Simulation summary

r2SCAN on r2SCAN+rVV10 geometries gives a C atom (in C2H6InO; bonded to 3 H and C) of the adsorbed product of the step O-InEt2* + H2O → O-InEt(OH)* + C2H6 (earlier: InEt3 binds at O-H and loses Et as C2H6) on hydroxylated (0001) surface of wurtzite ZnO with 5.6 bridging OH groups per nm² (0.92 nm⁻² coverage) (remark: the slab has an unscreened polarization field; the product may have lower forms) a Bader atomic charge q(C) in the electronic ground state of 0.00 e, a final-state Bader charge of C, including the core-hole charge of -1.09 e and a screening electrons gained by the adsorbate with the core hole (Bader count, which overstates charge transfer) of 0.18. r2SCAN on r2SCAN+rVV10 geometries gives a C atom (bonded to 3 H and C; one of 3 alike) of intact adsorbed (3-aminopropyl)triethoxysilane on O(2×2)/Ru(0001) surface with hcp-site O at 1/4 ML coverage (0.57 nm⁻² coverage) (remark: the hole is probably overscreened in this small cell; a charge-transfer final state, so the main line may lie higher) a final-state Bader charge of C, including the core-hole charge of -1.15 e and a screening electrons gained by the adsorbate with the core hole (Bader count, which overstates charge transfer) of 0.48. DFT (r2SCAN) gives a substitutional platinum impurity at the silicon site in 4H-SiC (4H, q = +2, Si site (4 × C at 1.89–1.90 Å)) an average net Bader charge of 4 carbon atoms at a distance of 2.0 Å from the defect centre of -1.94 e, an average net Bader charge of 9 silicon atoms at a distance of 3.1 Å from the defect centre of 2.72 e and an average net Bader charge of 2 silicon atoms at a distance of 3.2 Å from the defect centre of 2.74 e. r2SCAN on r2SCAN+rVV10 geometries gives a C atom (in C7H11HfN; bonded to 3 H and N; one of 2 alike) of the adsorbed product of the step O-H* + O-Hf(C5H5)(NMe2)2* → (O)2Hf(C5H5)(NMe2)* + HNMe2 (earlier: HfCp(NMe2)3 binds at O-H and loses NMe2 as HNMe2) on (001)-oriented monoclinic HfO2 after surface hydroxylation (7.6 × 10¹⁴ OH/cm² in bridging sites) (0.95 nm⁻² coverage) (remark: the product may have lower forms) a Bader atomic charge q(C) in the electronic ground state of 0.35 e, a final-state Bader charge of C, including the core-hole charge of -0.77 e, a screening electrons gained by the adsorbate with the core hole (Bader count, which overstates charge transfer) of 0.16 and a CLS_max − CLS_min for C 1s over like atoms (initial state) of 0.11 eV. r2SCAN on r2SCAN+rVV10 geometries gives a C atom (bonded to 3 H and C) of intact adsorbed EtCOOH on (2×2) phase of fcc-site O on Ir(111) at 1/4 ML coverage (0.98 nm⁻² coverage) (remark: at best metastable, as a reacted form is lower; the hole is probably overscreened in this small cell) a final-state Bader charge of C, including the core-hole charge of -1.10 e and a screening electrons gained by the adsorbate with the core hole (Bader count, which overstates charge transfer) of 0.25. r2SCAN on r2SCAN+rVV10 geometries gives a C atom (bonded to H, 2 C and Hf) of intact adsorbed HfCp(NMe2)3 on bare β-Si3N4(0001) (coverage 0.67 per nm²) (remark: the surface is metastable, as it has a lower form; partly dissociated, with a bond stretched by over 18%; at best metastable, as a reacted form is lower) a Bader atomic charge q(C) in the electronic ground state of -0.31 e. r2SCAN on r2SCAN+rVV10 geometries predicts that a C atom (in a molecule with no bond to the surface; bonded to 3 H and N; C-N 1.44 Å; one of 8 alike) of intact adsorbed Ta(NMe2)5 on bare NiAl(110) (coverage 1.08 per nm²) has a Bader atomic charge q(C) in the electronic ground state of 0.40 e, a final-state Bader charge of C, including the core-hole charge of -0.76 e, a screening electrons gained by the adsorbate with the core hole (Bader count, which overstates charge transfer) of 0.32 and a CLS_max − CLS_min for C 1s over like atoms (initial state) of 0.17 eV. r2SCAN on r2SCAN+rVV10 geometries gives a C atom (bonded to 2 H, O and C; C-O 1.44 Å, C-C 1.51 Å; one of 2 alike) of intact adsorbed Si(OEt)4 on p(2×1)-O/Mo(110) (0.5 ML, threefold hollow) (0.89 nm⁻² coverage) (remark: at best metastable, as a reacted form is lower; the hole is probably overscreened in this small cell) a final-state Bader charge of C, including the core-hole charge of -0.59 e and a screening electrons gained by the adsorbate with the core hole (Bader count, which overstates charge transfer) of 0.28.